Computed values

Formula; Symmetry; System; Theory; Remark; Result
HgAlGaSe2; C2/m; -; LDA; -; "hole effective mass mh* harmonically averaged over directions 0.245 m_0; alloy formation enthalpy from the C2/m parent compounds HgGa2Se2 and HgAl2Se2 -15.09 meV atom⁻¹"
La3Co2In4; P3; Zn replacing In (Zn_In) (next to 3 In and 6 La), site fraction 1/12; r2SCAN+SOC; doubtful: a reported test of magnetic order or of stability may not show what is said of it; N(E) within ~0.4 eV of EF 0.779 states/eV per atom
AsP3; Cm; -; r2SCAN+D3(BJ); -; "a-axis lattice constant 10.83 Å; cell length b 3.347 Å; c lattice constant 5.795 Å; density ρ 3.138 g/cc; mean nearest-neighbour (NN) spacing 2.274 Å; ∠(a, c) of the conventional cell 122.3 °"
tungsten digermanide (WGe2); I4/mmm; In replacing Ge (In_Ge), site fraction 1/18; r2SCAN+SOC; -; N(E) within ~0.4 eV of EF 0.253 states/eV per atom
Ca2Pd3Au; R-3m; neutral C interstitial, 24-atom cell; r²SCAN; -; largest host-atom relaxation distance 0.444 Å
Rh3Co4; R3m; -; PBEsol; -; "N(E) within ~0.2 eV of EF 1.334 states/eV per atom; spin polarisation of the electronic states near the Fermi level -23.78 %; highest spin moment of any atom 1.786 μ_B"
Ni4AlGe; Pmc2_1; Tl replacing Al (Tl_Al), site fraction 1/4; r2SCAN+SOC; -; N(E) within ~0.4 eV of EF 0.534 states/eV per atom
BaMgCu; P-62m; -; PET-OMAD-S (machine-learned potential); -; "shear modulus (VRH average) 7.61 GPa; Hill Young's modulus EH 20.94 GPa; elastic constant C11 31.05 GPa; elastic constant C12 25.91 GPa; elastic constant C13 24.50 GPa; elastic constant C33 45.90 GPa"
Ti3Nb13; Amm2; Hf replacing Nb (Hf_Nb) (site 2 of 7), x_Hf = 7.69%; optB86b-vdW; -; N(E) within ~0.4 eV of EF 1.527 states/eV per atom
Ti2W2CN; I-4m2; (100) face, film thickness 4.2 Å; HSE06; -; calculated electronic band gap 0.00 eV
Hf2Se; P63/mmc; -; MGGAC; -; N(E) within ~0.2 eV of EF 0.339 states/eV per atom
AgAlTe2; I-42d; Cr substituting for Ag, 1 in 8; MACE-MPA-0+D3(BJ) (machine-learned potential); -; ΔE_sub 1.11 eV
Nb2MoVS8; Pmm2; neutral missing S atom (Va_S) (next to 1 Mo and 2 Nb), periodic cell with 24 atoms; HISS; -; "net magnetic moment of the simulation cell (spin only) 5.986 μ_B; highest spin moment of any atom 1.604 μ_B"
Ti3MoC3; Cmcm; (001) face, film thickness 6.4 Å; HSE12s; doubtful: it includes the strain energy of another functional's geometry; γ_surf 1.96 J m⁻²
α-molybdenum diboride; -; Sb replacing Mo (Sb_Mo), site fraction 1/18; r²SCAN; -; N(E) within ~0.4 eV of EF 0.454 states/eV per atom
Y2ScAs2; P4/mbm; neutral missing Y atom (v_Y), periodic cell with 30 atoms; HLE17; -; N(E) within ~0.4 eV of EF 0.754 states/eV per atom
Y2Pd2Cu3; C2/m; -; r²SCAN; -; cell volume per atom 17.6 Å³ per atom
TmZnSn2; P4/nmm; -; HSE06; -; calculated electronic band gap 0.00 eV
LiTaCoGa; F-43m; Hf replacing Ta (Hf_Ta), site fraction 1/8; HSE06; doubtful: it includes the strain energy of another functional's geometry; ΔE_sub 0.01 eV
FrSeO2F; P21/m; (010) surface, 13.2 Å film; r²SCAN; -; electron affinity χ 2.82 eV
Ga5Al2PAs6; I-4m2; -; PBEsol; -; "a-axis lattice constant 3.987 Å; c lattice constant 39.35 Å"
lithium nitrate (LiNO3); C2/c; F replacing O (F_O), site fraction 1/18; LDA; doubtful; calculated largest energy gap near the Fermi level 1.180 eV
Cs2LiAgCl4; P4mm; -; r²SCAN; -; calculated electronic band gap 3.20 eV
Y3Fe4Ga4; I-43m; (001) face, film thickness 10.9 Å; HSE12; -; magnetic moment per atom 1.04 μ_B/atom
WMo5C3; Cm; neutral missing Mo atom (v_Mo) (site 4 of 5), periodic cell with 36 atoms; HSE06; -; N(E) within ~0.4 eV of EF 0.387 states/eV per atom
Ba3ZrTa2O9; P4/mmm; Cl substituting for O (site 2 of 4), 1 in 18; HSE06; -; ΔE_sub 4.94 eV
Fe6GaGe; P-6m2; neutral N interstitial (N_i), 24-atom supercell, referenced to the pure elements; MS2; doubtful: it includes the strain energy of another functional's geometry; formation enthalpy 0.01 eV
ZrZn2Sb; I-4m2; -; r²SCAN; -; formation energy per atom -0.35 eV per atom
MgLaPtGe2; I-4m2; neutral La antisite on the Mg site (La_Mg), periodic cell with 25 atoms; r²SCAN; -; N(E) within ~0.4 eV of EF 0.277 states/eV per atom
Mg2Ni3B; R-3m; neutral missing Ni atom (v_Ni), 24-atom supercell, referenced to the pure elements; r2SCAN+rVV10; -; formation enthalpy 1.83 eV
In2Ga2P3As; Cm; -; r²SCAN; -; "a-axis lattice constant 15.07 Å; cell length b 4.042 Å; c lattice constant 7.002 Å"
AgBiSTe; P4/nmm; Sn replacing Bi (Sn_Bi), site fraction 1/8; r²SCAN; -; "a-axis lattice constant 4.631 Å; c lattice constant 9.714 Å; average distance from the dopant site to its 4 nearest neighbors 2.764 Å; change in average atomic volume 0.756 %"